Crystal & Symmetry & Method & Remark & Energy of formation [eV per atom] & expt. \\
\hline
In₅PAs₂Sb₂ & Cm, no. 8 & MACE-MPA-0 (machine-learned potential) & - & -0.18 & - \\
HfMoCN & R3m & optB88-vdW & doubtful: it includes the strain energy of another functional's geometry & -1.01 & - \\
SnGe & P63/mmc & MS2 & doubtful: it includes the strain energy of another functional's geometry & 0.16 & - \\
GeSb₂Se₂Te₂ & I4̄m2, no. 119 & PET-OMAD-S (machine-learned potential) & - & -0.05 & - \\
TiTa₂Al₉ & Fmmm, no. 69 & PET-OMat-S (machine-learned potential) & - & -0.35 & - \\
rhombohedral MoS₂ & - & r²SCAN & doubtful: it includes the strain energy of another functional's geometry & -0.99 & MoS2 (P63/mmc): formation enthalpy -0.9539 eV/atom (single crystal, 298 K) \\
Ta₅Nb & Pmmm, no. 47 & PET-MAD-S 1.6 (machine-learned potential) & - & 0.16 & - \\
CaMnPb & P4/nmm, no. 129 & PET-OMat-S (machine-learned potential) & not the ground state & -0.11 & - \\
LiSbOS & R3m, no. 160 & PBEsol & - & -1.00 & - \\
ReRu & P3m1, no. 156 & WC & doubtful: it includes the strain energy of another functional's geometry & -0.06 & - \\
ScInAlN₃ & Cm, no. 8 & PBEsol & - & -0.97 & - \\
Al₄Ga₃As₇ & R3m, no. 160 & LDA & doubtful: it includes the strain energy of another functional's geometry & -0.41 & - \\